wurtzite aluminium nitride in P63mc, chromium-for-aluminum substitution, spin-polarized, total moment 3 μB at charge state 0 and 4 μB at charge state -1 / HISS (remark: from an extrapolated curve; such barriers missed their lab check, and real ones can be far lower) / classical capture barrier from the configuration-coordinate curves (hole capture at charge -1): 2.22 eV
wurtzite gallium(III) nitride in P63mc, tin–manganese complex (Sn_Ga–Mn_Ga), spin-polarized, total moment 3 μB at charge state +2 and 4 μB at charge state +1 / DD-r2SCAN (remark: the pair isn't bound at some charges; from an extrapolated curve; such barriers missed their lab check, and real ones can be far lower) / classical capture barrier from the configuration-coordinate curves (electron capture at charge +2): 1.95 eV / classical capture barrier from the configuration-coordinate curves (hole capture at charge +1): 0.00 eV
monoclinic gallia, vacancy–lithium complex (V_O–Li_Ga), Ga site: 6-fold O coordination, mean distance 2.00 Å, O site: 3-fold Ga coordination, mean distance 1.87 Å, net moment 1 μB (q = -1) and 0 μB (q = -2), metastable geometry for q = -1 / HISS (remark: one charge is never the lowest (negative U); such barriers missed their lab check, and real ones can be far lower) / classical capture barrier from the configuration-coordinate curves (electron capture at charge -1): 0.04 eV / Marcus capture barrier (electron capture at charge -1): 0.06 eV
hafnium dioxide in Pca21, oxygen interstitial, spin-polarized, total moment 1 μB at charge state -1 and 0 μB at charge state -2 / HSE (remark: one charge is never the lowest (negative U); such barriers missed their lab check, and real ones can be far lower) / classical capture barrier from the configuration-coordinate curves (electron capture at charge -1): 0.73 eV / Marcus capture barrier (electron capture at charge -1): 1.01 eV / Marcus capture barrier (hole capture at charge -2): 0.01 eV
alpha-aluminium oxide, hydrogen–silicon complex (H_i–Si_Al), spin-polarized, total moment 0 μB at charge state +2 and 1 μB at charge state +1 / DD-r2SCAN (remark: it has rearranged away from the named sites; one charge is never the lowest (negative U); the pair isn't bound at some charges; one vibration describes it poorly; from an extrapolated curve; such barriers missed their lab check, and real ones can be far lower) / classical capture barrier from the configuration-coordinate curves (electron capture at charge +2): 0.18 eV / Marcus capture barrier (electron capture at charge +2): 0.09 eV
4H-carborundum, silicon–magnesium complex (Si_C–Mg_Si), on the quasi-cubic site of C and the quasi-cubic site of Si, net spin 1 μB at charge +3 and 2 μB at charge +2 / DD-r2SCAN (remark: it has rearranged away from the named sites; one charge is never the lowest (negative U); one vibration describes it poorly; from an extrapolated curve; such barriers missed their lab check, and real ones can be far lower) / classical capture barrier from the configuration-coordinate curves (hole capture at charge +2): 0.96 eV
alpha-quartz silicon dioxide in P3221, hydrogen–vacancy complex (H_i–V_Si), spin-polarized, total moment 0 μB at charge state -1 and 1 μB at charge state -2 / HSE (remark: a lower electronic state was found; one charge is never the lowest (negative U); one vibration describes it poorly; such barriers missed their lab check, and real ones can be far lower) / classical capture barrier from the configuration-coordinate curves (electron capture at charge -1): 0.16 eV